Simulation summary

a shorted capacitor of wurtzite Al0.67Sc0.33N (0001) between Si-ended NiSi2(111) electrodes, 8 cation planes thick, ordered alloy with zigzag chains of the rarer cation, fluorite-type NiSi2 strained to fit the film, abrupt single-domain model, polarized from bottom to top, with one N vacancy in the outermost layer at the top interface, one per 83 Å², neutral cell, planes counted from the interface that the polarization points away from; r2SCAN+rVV10 (remark: not checked against measurements); mean cation Bader charge in cation plane 1 2.22 e; mean cation Bader charge in cation plane 2 2.23 e; mean cation Bader charge in cation plane 3 2.23 e; mean cation Bader charge in cation plane 4 2.23 e; mean cation Bader charge in cation plane 5 2.23 e; mean cation Bader charge in cation plane 6 2.22 e